First-principles data

Compound & Space group & Case & Theory & Remark & Result \\
\hline
AuAl2 (purple plague) & Fm-3m & Pt diffusion via vacancies, from substitutional Pt on the Al sublattice plus an Al vacancy, the most stable pair having Pt on an Au site & r²SCAN & - & q_Bader(Pt) at the transition state -1.48 e; local magnetic moment on Pt in the transition state 0 Bohr magnetons; V_rel (saddle point) 4.6 Å^3; minimum Pt-Al distance at the transition state 2.49 angstrom; minimum Pt-Au distance at the transition state 2.67 angstrom \\
extra Pt atom in organosilicate glass (SiCOH), CH2 bridge fraction 25% & - & q = -1, average of the lowest-energy sites of the cells & r²SCAN & the glass is a bond-switching model & QTAIM charge of Pt -0.56 e; total magnetisation 1 Bohr magnetons \\
wurtzite gallium nitride & P63mc & Pt interstitial (Pt_i), charge +4, atom: Pt with 6 N at 2.08 to 2.36 Å and 3 Ga at 2.40 to 2.45 Å, part of the defect & r²SCAN & - & net Bader charge on Pt in the ground state 0.74 e \\
TaN (tantalum nitride) & P-62m & substitutional Pt impurity at the Ta site (Pt_Ta), lowest-energy inequivalent site & r²SCAN & - & q_Bader(Pt) -0.34 e; magnetic moment on the Pt atom 0 Bohr magnetons; relaxation volume 2.6 Å^3; shortest platinum-nitrogen distance 2.00 angstrom \\
WN (tungsten mononitride) & Pm-3m & Pt diffusing interstitially & r²SCAN & - & q_Bader(Pt) at the transition state -0.91 e; local magnetic moment on Pt in the transition state 0 Bohr magnetons; V_rel (saddle point) 20.0 Å^3; minimum Pt-W distance at the transition state 2.37 angstrom; minimum Pt-N distance at the transition state 2.92 angstrom \\
VN (vanadium nitride) & P-6m2 & substitutional Pt impurity at the vanadium site (Pt_V) & r²SCAN & - & q_Bader(Pt) 0.32 e; magnetic moment on the Pt atom 0 Bohr magnetons; relaxation volume 5.5 Å^3; shortest platinum-nitrogen distance 2.12 angstrom; shortest platinum-vanadium distance 2.61 angstrom \\
diamond-cubic germanium & - & Pt substitutional (Pt_Ge), at the measured lattice, charge 0, atom: Pt with 4 Ge at 2.38 to 2.39 Å, part of the defect & r²SCAN & the ground state's spin is unsure & net Bader charge on Pt in the ground state -0.80 e \\
RuSi (ruthenium monosilicide) & Pm-3m & Pt diffusing interstitially & r²SCAN & - & q_Bader(Pt) at the transition state -1.64 e; local magnetic moment on Pt in the transition state 0 Bohr magnetons; V_rel (saddle point) 31.2 Å^3; minimum Pt-Si distance at the transition state 2.12 angstrom; minimum Pt-Ru distance at the transition state 2.37 angstrom \\
Ni2Al3 & P-3m1 & Pt diffusion via vacancies, occupying the Al lattice site, associated with a missing Al atom & r²SCAN & - & q_Bader(Pt) at the transition state -2.82 e; local magnetic moment on Pt in the transition state 0 Bohr magnetons; V_rel (saddle point) -5.8 Å^3; minimum Pt-Al distance at the transition state 2.50 angstrom; minimum Pt-Ni distance at the transition state 2.77 angstrom \\
Ta5N6 & P63/mcm & interstitial Pt & r²SCAN & - & q_Bader(Pt) 0.02 e; magnetic moment on the Pt atom 0 Bohr magnetons; relaxation volume 16.6 Å^3; shortest platinum-nitrogen distance 1.92 angstrom \\